Computed values

Q: What does optB88-vdW//r2SCAN+rVV10 give for the reaction Mo(CO)6 → Mo(CO)5* + CO at a full inhibitor layer of 2,2,6,6-tetramethyl-3,5-heptanedione (enol) (bound by Hthd + OH* → C11H19O2* + H2O; 1.4 per nm²), less one molecule per cell, on a-SiO2 slab with 4.1 surface OH per nm² (in-plane cell area 1.45 nm²) (remark: not checked against measurements; one patch of a glass that a learned potential made; the slab has a lower form)?
A: The energy of the adsorbed products relative to the separated reactants is -0.25 eV and the reaction energy including product desorption, relative to the separated reactants is 0.13 eV.

Q: What does RPBE//rev-vdW-DF2 give for the reaction SiCl2(CH3)2* → SiCl2CH3* + CH3* on Ru(0001) (remark: not checked against measurements)?
A: The reaction energy with each species adsorbed separately is -0.89 eV.

Task: estimate the r2SCAN + Kubo-Greenwood on PBEsol geometries result for a-W80O20 (static configuration from a melt quench) (remark: this method missed its lab check on glasses; a learned potential made the glass).
Answer: residual electrical resistivity ρ_res 176 μΩ-cm

Task: estimate the r2SCAN+rVV10 result for the reaction O-H* + HfCp(NMe2)3 → O-Hf(C5H5)(NMe2)2* + HNMe2 (HfCp(NMe2)3 = (cyclopentadienyl)tris(dimethylamido)hafnium) at a full inhibitor layer of pivalic acid (bound by tBuCOOH + OH* → C5H9O2* + H2O; 3.3 per nm²) on amorphous HfO2 with 6.7 OH per nm² (1.19 nm² cell) (remark: a surface atom is drawn up, over an unknown barrier; an unconfirmed saddle; one patch of a glass that a learned potential made).
Answer: TS bond length of the reacting H–N pair 1.55 Å, TS bond length of the reacting Hf–O pair 2.67 Å, TS bond length of the reacting O–H pair 1.05 Å and TS bond length of the reacting Hf–N pair 2.20 Å